C11b PdTi2, cadmium substitutional on titanium (Cd_Ti), 1 in 18 | r²SCAN | substitution energy: 0.91 eV
tetragonal CaMg2Pd9 (P4/mmm, no. 123), lead substitutional on magnesium (Pb_Mg), 1 in 4 | HSE06 (remark: doubtful: it includes the strain energy of another functional's geometry) | substitution energy: 0.43 eV
trigonal MgO4V2 (P3m1, no. 156), manganese substitutional on vanadium (Mn_V) (site 6 of 6), 1 in 12 | vdW-DF-cx (remark: doubtful: it includes the strain energy of another functional's geometry) | substitution energy: 0.79 eV
hexagonal C2GaZnZr4 (P-6m2, no. 187), tantalum substitutional on zirconium (Ta_Zr) (site 1 of 2), 1 in 16 | r²SCAN+D3(BJ)-ATM | substitution energy: 0.11 eV
hexagonal BLaNi4 (P6/mmm, no. 191), gallium substitutional on boron (Ga_B), 1 in 6 | PBEsol | substitution energy: 1.18 eV
half-Heusler GePdZr (F-43m, no. 216), hafnium substitutional on zirconium (Hf_Zr), 1 in 8 | LDA (remark: doubtful: it includes the strain energy of another functional's geometry) | substitution energy: 0.20 eV
tetragonal copper sulfate (P-42c, no. 112), nitrogen substitutional on oxygen (N_O), 1 in 16 | PBEsol (remark: doubtful: the cells may differ in a second way, such as a distortion that only some of them made, so their differences needn't come from the stated change) | substitution energy: 2.87 eV
trigonal Hf2NbS3Te3 (P3m1, no. 156), bismuth substitutional on niobium (Bi_Nb), 1 in 4 | r²SCAN+D3(BJ) | substitution energy: 2.08 eV